DFT results

With DFT (PBE), we obtain for neutral interstitial Ge (Ge<sub>i</sub>) in PbGe<sub>7</sub> (P3m1) (32-site supercell) a N(E) within ~0.4 eV of E<sub>F</sub> of 0.217 states/eV per atom. Calculations on CoCuAl2 (P4/mmm) with DFT (r2SCAN) yield a net magnetic moment μ of 0.2 μB/atom.